Simulation summary

formula & space group & case & theory & remark & result \\
\hline
an extra Pb atom in organosilicate glass (SiCOH) with CH2 as a quarter of its bridges & - & mean over cells' lowest sites & r2SCAN+rVV10 on r2SCAN geometries & not checked against measurements; the glass is a bond-switching model & (+2/+1) level relative to the valence band maximum 1.55 eV; (+1/0) level relative to the valence band maximum 2.51 eV \\
Mg3CdTe4 & P-43m, #215 & cobalt atom occupying a magnesium lattice site, ordered phase of the alloy & r2SCAN+rVV10 with HSE06 band edges & not converged with the cell's size; spin-orbit coupling matters here, and is left out; less sure for a partly filled d or f shell; a charge may not be stable; the host's gap may be too narrow; this method missed its lab check & (+1/0) level relative to the valence band maximum 0.01 eV; (+1/0) level's depth below the conduction band minimum 2.74 eV \\
alpha-Al2O3 & R-3c, #167 & tantalum atom occupying an aluminum lattice site, net spin moment: 1 μB for charge -3, 0 μB for charge -4, metastable defect configuration for charge -3 & DD-r2SCAN & one charge is never the lowest (negative U); an unsure charge correction & (−3/−4) level relative to the valence band maximum 8.20 eV; (−3/−4) level's depth below the conduction band minimum 1.95 eV \\
wurtzite AlN & P6_3mc, #186 & zirconium-titanium pair (Zr_{Al}–Ti_{Al}), lowest formation energy configuration for each q & r²SCAN & the spin is unsure; not checked against measurements & (0/−1) level relative to the valence band maximum 4.13 eV; ∂(ε(0/-1) − E_VBM)/∂P 8 meV/GPa; pressure derivative of the (0/-1) level depth below the conduction-band minimum 34 meV/GPa \\
beta-Si3N4 & - & cadmium atom occupying a silicon lattice site & HSE & a charge may not be stable; the host's gap may be too narrow & (+1/0) level relative to the valence band maximum 0.01 eV; (+1/0) level's depth below the conduction band minimum 5.76 eV \\
Ca_W in free-standing monolayer 2H-WS2 & - & - & dielectric-dependent range-separated hybrid r2SCAN & such values missed their lab check & (0/−1) level relative to the valence band maximum 1.39 eV; (0/−1) level's depth below the conduction band minimum 1.54 eV; Fermi-level position of the 0/-1 charge-state transition, with the vacuum level as zero -5.04 eV; (−1/−2) level relative to the valence band maximum 2.40 eV; (−1/−2) level's depth below the conduction band minimum 0.53 eV; Fermi-level position of the -1/-2 charge-state transition, with the vacuum level as zero -4.03 eV \\
wurtzite GaN & P63mc & Zn on Ga's site next to Zn on Ga's site, in its lowest form at each charge & r²SCAN & the pair may not be bound; its two charges lie on unlike sites or axes; not checked against measurements & (−1/−2) level relative to the valence band maximum 0.91 eV; ∂(ε(-1/-2) − E_VBM)/∂P 8 meV/GPa; pressure derivative of the (-1/-2) level depth below the conduction-band minimum 28 meV/GPa \\
monoclinic Ga2O3 & - & vacancy-magnesium pair (V_{Ga}–Mg_{Ga}), on Ga bonded to 4 O at 1.84 Å on average and Ga bonded to 6 O at 2.00 Å on average, magnetization 2 μB per cell at charge -2 and 1 μB per cell at charge -3, not the lowest-energy form at charge -3 & DD-r2SCAN & the pair isn't bound at some charges; its two charges lie on unlike sites & (−2/−3) level relative to the valence band maximum 3.47 eV; (−2/−3) level's depth below the conduction band minimum 2.07 eV \\
hexagonal La2O3 & P-3m1, #164 & vacancy-hafnium pair (V_{La}–Hf_{La}), lowest formation energy configuration for each q & DD-r2SCAN & not checked against measurements & (0/−2) level relative to the valence band maximum 2.04 eV; ∂(ε(0/-2) − E_VBM)/∂P 1 meV/GPa; pressure derivative of the (0/-2) level depth below the conduction-band minimum 2 meV/GPa \\
HfZrO4 & P-1, #2 & indium atom occupying a zirconium lattice site, ordered phase of the alloy & HSE & a charge may not be stable; the host's gap may be too narrow; not checked against measurements & (+1/−1) level relative to the valence band maximum 0.91 eV \\
Zn4SeS3 & P-43m, #215 & tin atom occupying a zinc lattice site, ordered phase of the alloy & HSE & a charge may not be stable; the host's gap may be too narrow & (+2/+1) level relative to the valence band maximum 1.46 eV; (+2/+1) level's depth below the conduction band minimum 1.57 eV; (+1/0) level relative to the valence band maximum 1.55 eV; (+1/0) level's depth below the conduction band minimum 1.49 eV \\
anatase TiO2 & I4_1/amd, #141 & palladium atom occupying a titanium lattice site & DD-RSH-CAM & less sure for a partly filled d or f shell; a charge may not be stable & (−2/−3) level relative to the valence band maximum 3.88 eV; (−2/−3) level's depth below the conduction band minimum 0.78 eV \\
Fe_Te in free-standing monolayer 2H-MoTe2 & - & - & r2SCAN+rVV10+SOC & such values missed their lab check & (+1/0) level relative to the valence band maximum 0.16 eV; (+1/0) level's depth below the conduction band minimum 0.87 eV; Fermi-level position of the +1/0 charge-state transition, with the vacuum level as zero -4.78 eV; (0/−1) level relative to the valence band maximum 0.82 eV; (0/−1) level's depth below the conduction band minimum 0.21 eV; Fermi-level position of the 0/-1 charge-state transition, with the vacuum level as zero -4.12 eV \\
monoclinic HfO2 & P2_1/c, #14 & nitrogen-nitrogen pair (N_{O}–N_{O}), lowest formation energy configuration for each q & r²SCAN & the spin is unsure; its two charges lie on unlike sites or axes; not checked against measurements & (+3/+2) level relative to the valence band maximum 1.34 eV; ∂(ε(+3/+2) − E_VBM)/∂P 2 meV/GPa; pressure derivative of the (+3/+2) level depth below the conduction-band minimum 4 meV/GPa \\
cristobalite-like GeSe2 & I-42d, #122 & lanthanum atom occupying a germanium lattice site & HSE & less sure for a partly filled d or f shell; the host's gap may be too narrow; not checked against measurements & (+1/−1) level relative to the valence band maximum 0.97 eV; (+1/−1) level's depth below the conduction band minimum 1.47 eV \\
Al2SbAs & P-4m2 & interstitial W, an ordered alloy & DD-RSH-CAM & a lower state may be missing; spin-orbit coupling matters here, and is left out; less sure for a partly filled d or f shell; this method missed its lab check & (+1/0) level relative to the valence band maximum 0.93 eV; (+1/0) level's depth below the conduction band minimum 0.50 eV \\
low quartz (SiO2) & - & vacancy-germanium pair (V_{O}–Ge_{Si}), total magnetic moment 0 μB for q = 0 and 1 μB for q = -1 & r²SCAN & the same atoms are lower as another defect; this method missed its lab check & (0/−1) level relative to the valence band maximum 5.91 eV; (0/−1) level's depth below the conduction band minimum 0.70 eV \\
Pb2ZrTiO6 & R3m, #160 & ruthenium atom occupying a zirconium lattice site & r2SCAN with HSE06 band edges & less sure for a partly filled d or f shell; a charge may not be stable; the host's gap is unsure & (+4/+3) level relative to the valence band maximum 0.46 eV; (+4/+3) level's depth below the conduction band minimum 3.42 eV; (+3/+2) level relative to the valence band maximum 0.51 eV; (+3/+2) level's depth below the conduction band minimum 3.37 eV; (+2/+1) level relative to the valence band maximum 0.59 eV; (+2/+1) level's depth below the conduction band minimum 3.29 eV \\
C & Fd-3m & B on C's site next to interstitial H, net spin 1 μB at charge -1 and 0 μB at charge -2 & r²SCAN & the pair isn't bound at some charges; one charge would lose its carrier to a band; this method missed its lab check & (−1/−2) level relative to the valence band maximum 4.42 eV; (−1/−2) level's depth below the conduction band minimum -0.06 eV \\
Co at the Pd site of monolayer PdS2 in the pentagonal phase (free-standing) & - & - & HSE & such values missed their lab check & (+1/0) level relative to the valence band maximum -0.25 eV; (+1/0) level's depth below the conduction band minimum 2.44 eV; Fermi-level position of the +1/0 charge-state transition, with the vacuum level as zero -6.46 eV; (0/−1) level relative to the valence band maximum 2.39 eV; (0/−1) level's depth below the conduction band minimum -0.21 eV; Fermi-level position of the 0/-1 charge-state transition, with the vacuum level as zero -3.81 eV \\
C-type Y2O3 & - & gold atom occupying an yttrium lattice site, Wyckoff position 24d, coordinated by 6 O at an average distance of 2.28 Å & r2SCAN with HSE06 band edges & spin-orbit coupling matters here, and is left out; less sure for a partly filled d or f shell; an unsure finite-size correction; may be too deep; the carriers may be the host's own; a charge may not be stable; the host's gap may be too narrow & (−2/−4) level relative to the valence band maximum 5.14 eV; (−2/−4) level's depth below the conduction band minimum 0.52 eV \\
4H-SiC & - & hydrogen-vacancy pair (H_{i}–V_{Si}), at the h site of Si, total magnetic moment 1 μ_B for q = 0 and 2 μ_B for q = -1 & DD-r2SCAN & may be a broken-symmetry spin state; the spin is unsure & (0/−1) level relative to the valence band maximum 1.68 eV; (0/−1) level's depth below the conduction band minimum 1.82 eV \\
cubic Dy2O3 & - & interstitial fluorine atom & DD-RSH-CAM & a lower state may be missing; a charge may not be stable; the carriers may be the host's own; the host's gap may be too wide; this method missed its lab check; 4f levels left out & (+1/0) level relative to the valence band maximum 1.49 eV; (+1/0) level's depth below the conduction band minimum 5.24 eV \\
B-Nb2O5 & C2/c & Pt on Nb's site & G0W0@r2SCAN + r2SCAN relaxation energies & spin-orbit coupling matters here, and is left out; less sure for a partly filled d or f shell; the host's gap is unsure; not converged with the cell's size; not checked against measurements & (0/−1) level relative to the valence band maximum 1.30 eV \\